DFT results

## ordered Cs0.5Rb0.5Ag3Te2 in C2/m, [001] axis strained uniaxially by -1.6%
HSE06 results
average electron effective mass: 0.72 m0

## Sr2AuAsO6 in C2/m
mBJ results
average electron effective mass: 2.70 m0

## beryllium copper titanium selenide BeCu2TiSe4 in I-42m
PBEsol results
average electron effective mass: 1.68 m0

## ferroelectric LiO3Ta, +3.38% shear deformation between [0001] and [11-20]
SOGGA results
average electron effective mass: 0.85 m0

## strontium lutetium hafnium oxide SrLu2HfO6 in R-3
TASK results
average electron effective mass: 1.19 m0

## ordered Cd0.2Zn0.8Se0.6Te0.4 in Cm
LDA results
average electron effective mass: 0.06 m0

## As2O5 in P63/mmc
HSE06+D3 results
average electron effective mass: 0.63 m0

## skippenite (Bi2Se2Te), biaxial ε∥ = +4.5%, (11-20) plane
rev-vdW-DF2 results
average electron effective mass: 0.13 m0

## AgBiCl6Cs2 double perovskite in Fm-3m, biaxial ε∥ = -1.5%, (001) plane
PBEsol results
average electron effective mass: 0.37 m0

## ordered Rb0.5Li0.5HBrCl in C2, uniaxially strained by +2.4% along [010], zero transverse strain
LDA results
average electron effective mass: 0.39 m0

## C7H8N4Te in P21, -3% biaxial strain in (010), no Poisson relaxation
LAK results
remark: doubtful
average electron effective mass: 4.44 m0

## Ga4Se3S in P63mc, at 1.5 GPa
rev-vdW-DF2 results
average electron effective mass: 0.12 m0

## ordered Mg0.5Cd0.25Zn0.25S in P3m1
PBEsol+D3(BJ) results
average electron effective mass: 0.20 m0

## LiCdSeH in R-3m, on the lattice of LiZnSeH
TASK results
average electron effective mass: 0.45 m0

## Cl5MoORb2 in I4mm
r2SCAN results
remark: doubtful
average electron effective mass: 2.04 m0

## copper bismuth oxide CuBiO2 in P63/mmc
r2SCAN results
average electron effective mass: 0.42 m0

## strontium bismuth lead oxide SrBi2PbO6 in R3
BEEF-vdW results
remark: doubtful
average electron effective mass: 3.73 m0

## As4BeMgSi2 in I-4, biaxial ε∥ = -3%, (001) plane
r2SCAN results
average electron effective mass: 0.33 m0

## C6H16I2N2Pd in C2/c
r2SCAN results
average electron effective mass: 1.17 m0

## MgPb2SSeTe in Cm
PBEsol results
remark: doubtful
average electron effective mass: 0.25 m0

## C2H18CdN2O12S2 in P-1, +1.6% biaxial strain in (001), no Poisson relaxation
r2SCAN+D3(BJ) results
average electron effective mass: 0.83 m0

## ordered Ba0.5Sr0.5PbSe2 in P2/m
optB88-vdW results
average electron effective mass: 0.23 m0

## Pb2SSnSrTe3 in Pm
HLE17 results
average electron effective mass: 0.36 m0

## Al2GeS4 in C2/m
PBEsol results
remark: doubtful: the gap is so narrow that the bands may be inverted
average electron effective mass: 0.22 m0